DFT results

single Os adatom on the Ru(10-10) surface by transition-state theory on PBEsol (remark: the same calculation in r2SCAN+rVV10 missed its lab check on barriers; functionals disagree on its spin) -> k_hop per path along the easiest direction (T = 25 °C) 150 s⁻¹, k_hop per path along the easiest direction (T = 100 °C) 18000 s⁻¹, k_hop per path along the easiest direction (T = 250 °C) 4e+06 s⁻¹, k_hop per path along the easiest direction (T = 400 °C) 8.1e+07 s⁻¹
amorphous Ga-Zn oxide (Ga:Zn = 5:1), O atom (bonded to 2 Ga and 1 Zn at 1.82 to 1.99 Å), defect-free, quenched sample 5 by LAK on r2SCAN geometries (remark: such values missed their lab check; a learned potential made the glass) -> ¹⁷O quadrupolar coupling constant C_Q 5.25 MHz